Simulation summary

r2SCAN predicts that Si$_{3}$W$_{2}$C$_{2}$N$_{3}$ (R3m, rhombohedral) (at 16 GPa) has a lattice constant a of 2.754 Å, a lattice constant c of 38.81 Å, a density of 10.12 g/cm³, a mean distance to the nearest neighbour of 1.964 Å and a mean distance from the W site to its 6 nearest neighbours of 2.270 Å. r2SCAN predicts that La$_{2}$ZrScGa$_{4}$ (P4/mmm, tetragonal) has an energy of formation of -0.60 eV per atom.